Calculated properties

1. V₂CrMn intermetallic (Fm3̄m), (110) face, film thickness 6.1 Å: DFT (PBEsol) DOS within ~0.2 eV of E_F 1.298 states/eV per atom
2. BaCa intermetallic (P4/nmm), (100) face, film thickness 11.7 Å: DFT (PBEsol) DOS within ~0.2 eV of E_F 1.469 states/eV per atom
3. Sr₅Ca₂ intermetallic (C2/c), (001) face, film thickness 10.6 Å: DFT (PBEsol) DOS within ~0.2 eV of E_F 1.495 states/eV per atom
4. Ti₄CoAl₃ intermetallic (Cm), (010) face, film thickness 7.5 Å: DFT (PBEsol) DOS within ~0.2 eV of E_F 1.086 states/eV per atom
5. Sc4SiPS2 (I-4m2), (100) surface, 5.2 Å film: r2SCAN meta-GGA (remark: doubtful) DOS within ~0.2 eV of E_F 0.407 states/eV per atom
6. yttrium palladium aluminum silicide (Y₃PdAl₃Si₂), film, in (101̄0) orientation,, around 12 Å in thickness, indices relative to the ordered structure's axes, outermost Y exchanged for Gd: DFT (PBEsol) DOS within ~0.2 eV of E_F 0.379 states/eV per atom, spin polarization ratio near the Fermi energy -18.99 %, maximum spin magnetic moment on a single atom 6.986 μ_B
7. zirconium aluminum arsenide (Zr₆AlAs₂) (P6̄2m), (101̄0) face, film thickness 19.0 Å: HISS DOS within ~0.2 eV of E_F 0.444 states/eV per atom
8. uranium cobalt silicide (U₂Co₃Si) (P6₃/mmc), (101̄0) face, film thickness 13.1 Å: rVV10 DOS within ~0.2 eV of E_F 1.602 states/eV per atom, spin polarization ratio near the Fermi energy 8.82 %, maximum spin magnetic moment on a single atom 1.323 μ_B
9. hafnium aluminum carbide (HfAlC₂) (P4/mmm), (110) face, film thickness 13.5 Å: HISS DOS within ~0.2 eV of E_F 0.452 states/eV per atom
10. iridium zinc germanide (IrZn₂Ge) (P6₃/mmc), (0001) face, film thickness 12.3 Å: WC DOS within ~0.2 eV of E_F 0.216 states/eV per atom
11. ZrMoGe (Pnma), (001) surface, 16.6 Å film: r2SCAN meta-GGA DOS within ~0.2 eV of E_F 0.549 states/eV per atom
12. Co4NiAl5 (P4/mmm), (110) surface, 8.0 Å film: HSE06 hybrid DFT DOS within ~0.2 eV of E_F 0.283 states/eV per atom